Computed values

1. CaPd3P2 (C2/m), (20-1) facet: r²SCAN E_surf 1.03 J/m2
2. CsLiZn3O4 (Cm): r²SCAN bulk modulus B0 91 GPa
3. Ti4CrCuGe5 (I222): r²SCAN maximum on-site magnetic moment 2.44 μ_B, saturation magnetization 0.00 T, abs((N_↑ − N_↓)/(N_↑ + N_↓)) at EF 0.00 %, FM stabilisation energy against the most favourable competing order -52 meV per magnetic atom
4. ordered MoTe1.5Se0.5 (P3m1), (01-13) facet: r2SCAN+rVV10 (remark: may be polar) E_surf 0.86 J/m2
5. cubic perovskite PbZrO3, (100) facet: r²SCAN (remark: perhaps lowered by a distortion) E_surf 1.00 J/m2
6. LaCo4B (P6/mmm): r²SCAN (remark: not an altermagnet) degree of spin polarisation of a current flowing in the best direction 0.00 %, maximum altermagnetic spin splitting 0.00 eV, average altermagnetic spin splitting 0.000 eV
7. CoF3 (R-3c), (10-14) surface: r²SCAN E_surf 0.52 J/m2
8. LaZn3As3 (Pnma), (100) facet: r2SCAN+rVV10 E_vac − E_VBM 4.60 eV